| Formula | Case | Method | Remark | Log10 of the net rate per site in s⁻¹, ignoring competing reactions (150 °C) | Log10 of the net rate per site in s⁻¹, ignoring competing reactions (250 °C) | Log10 of the net rate per site in s⁻¹, ignoring competing reactions (350 °C) |
|---|---|---|---|---|---|---|
| amorphous SiO2 with 4.1 OH/nm² | reaction [C2H3O2]* + Ru(chd)(CO)3 → [C2H3O2]Ru(chd)(CO)2* + CO (Ru(chd)(CO)3 = tricarbonyl(1,3-cyclohexadiene)ruthenium) at a full inhibitor layer of acetic acid (bound by AcOH + OH* → C2H3O2* + H2O; 3.4 per nm²), 1.45 nm² surface unit cell, gas-phase pressure of 10 Pa | transition-state theory on rev-vdW-DF2//r2SCAN+rVV10 | not checked against measurements; from a constrained structure, not a true saddle; one patch of a glass that a learned potential made; the slab has a lower form; with estimated vibrations | -14.4 | -11.7 | -9.9 |